Computed values

PrOs4B4 in P42/n by DFT (r2SCAN) → plasma energy 2.06 eV, r.m.s. Fermi speed 1.68 ×10⁵ m/s, resistivity–mean free path product (ρλ) 21.2 ×10⁻¹⁶ Ω m², ωp,min 2.01 eV, plasma frequency along the direction where it is highest 2.16 eV, ρ0λ along the best axis 18.8 ×10⁻¹⁶ Ω m²